crystal & symmetry & system & functional & cell length a [Å] & unit cell dimension b [Å] & lattice parameter c [Å] & calculated density [g/cc] & nearest-neighbor distance averaged over all atoms [Å] & shortest bond length from Al to its first coordination sphere [Å] \\
\hline
Ga2Al2P3As & Pm & +3.6% biaxial strain in the (100) plane & PBEsol & 6.668 & 4.038 & 6.986 & 3.402 & 2.389 & 2.389 \\